{"compound": "orthorhombic Ga5 Zr3", "space_group": "#63", "method": "r2SCAN", "formation energy from the elements [eV per atom]": -0.67}
{"compound": "triclinic Ge1 O5 Sn1 Sr1", "space_group": "#2", "method": "r²SCAN+rVV10", "formation energy from the elements [eV per atom]": -2.36}
{"compound": "BaSnSi3O9", "space_group": "P-6c2", "method": "r2SCAN", "formation energy from the elements [eV per atom]": -2.89}
{"compound": "DyPaO4", "space_group": "I41/amd", "method": "r2SCAN", "formation energy from the elements [eV per atom]": -4.04}
{"compound": "ZnFe(CO3)2", "space_group": "R-3", "method": "r²SCAN+U", "formation energy from the elements [eV per atom]": -1.64}
{"compound": "monoclinic Bi1 Li5 S4", "space_group": "#10", "method": "r²SCAN+D4", "formation energy from the elements [eV per atom]": -1.23}
{"compound": "orthorhombic Mg2 N3 V1", "space_group": "#36", "method": "r2SCAN", "formation energy from the elements [eV per atom]": -1.17}
{"compound": "rhombohedral iron rhodium (FeRh)", "space_group": "#166", "method": "r2SCAN", "formation energy from the elements [eV per atom]": -0.08}
{"compound": "tetragonal O4 Sn1 Ti1", "space_group": "#109", "method": "r2SCAN", "formation energy from the elements [eV per atom]": -2.56}
{"compound": "orthorhombic Ni1 Pd1 Te1", "space_group": "#62", "method": "r²SCAN+rVV10", "formation energy from the elements [eV per atom]": -0.24}
{"compound": "MnP-type RhSb", "method": "r2SCAN", "formation energy from the elements [eV per atom]": -0.52}
{"compound": "α-bismuth tetratitanate", "method": "r²SCANh", "formation energy from the elements [eV per atom]": -2.77}